Simulation summary

Formula	Symmetry	Case	Theory	Result
WRuIr2O8	Cmm2	-	LDA	density of electronic states g(E) within roughly 0.4 eV on either side of the Fermi level 0.501 states/eV per atom
MgMnCu4Zn2	P4/mmm	-3% biaxial strain in the (100) plane	PBEsol	density of electronic states g(E) within roughly 0.4 eV on either side of the Fermi level 0.365 states/eV per atom; largest atomic spin magnetic moment 3.302 μB; elastic strain energy 18.72 meV/atom; avg. in-plane stress (+ = tension) -8.011 GPa